Simulation summary

[r²SCAN] Zr2MoGe6 (C222): density of states within about 0.4 eV of the Fermi level = 0.299 states/eV per atom
[N12] TaNi6Cu5 (No. 10): density of states within about 0.4 eV of the Fermi level = 0.575 states/eV per atom
[PBEsol] Mn2B (No. 140), point defect S(B), 1 in 8: density of states within about 0.4 eV of the Fermi level = 1.041 states/eV per atom
[r²SCAN] La18Ir3Co2Ni (No. 2): density of states within about 0.4 eV of the Fermi level = 1.120 states/eV per atom, energy of mixing from La6IrCo and La6IrNi in the R-3 structure = -0.413 meV/atom
[PBEsol] TaIr (No. 51), point defect Nb(Ta) (site 2 of 2), 16.7% Nb: density of states within about 0.4 eV of the Fermi level = 0.776 states/eV per atom
[PBEsol] Fe3PtPdNi7 (No. 25): density of states within about 0.4 eV of the Fermi level = 0.911 states/eV per atom, spin polarisation near the Fermi level = -58.24 %, largest spin moment on one atom = 3.024 μB
[MS-B86bl] ScGeSe (No. 129) (remark: doubtful): density of states within about 0.4 eV of the Fermi level = 0.337 states/eV per atom
[HSE06] Sr2Au4AgGa3 (No. 21): density of states within about 0.4 eV of the Fermi level = 0.367 states/eV per atom
[HSE06] Pt7Cu (No. 225), point defect Pb(Cu), 1 in 4: density of states within about 0.4 eV of the Fermi level = 0.850 states/eV per atom
[PBEsol] VMoSi (No. 189): density of states within about 0.4 eV of the Fermi level = 0.609 states/eV per atom
[HSE03] Nb4GeC2Sb (No. 187), point defect Va(C)⁰, 32-atom cell: density of states within about 0.4 eV of the Fermi level = 0.377 states/eV per atom
[r2SCAN+SOC] Hf2VC3 (I4/mmm): density of states within about 0.4 eV of the Fermi level = 0.388 states/eV per atom
[rev-vdW-DF2] Mg2La3Ag (No. 12): density of states within about 0.4 eV of the Fermi level = 1.036 states/eV per atom
[r²SCAN] NpS2 (No. 129): density of states within about 0.4 eV of the Fermi level = 0.889 states/eV per atom, spin polarisation near the Fermi level = 74.13 %, largest spin moment on one atom = 3.665 μB
[r²SCAN] Pd4Cu3As (No. 139), point defect Pd(As)⁰, 32-atom cell: density of states within about 0.4 eV of the Fermi level = 0.375 states/eV per atom
[PBEsol] BaCaAu2 (No. 225): density of states within about 0.4 eV of the Fermi level = 0.617 states/eV per atom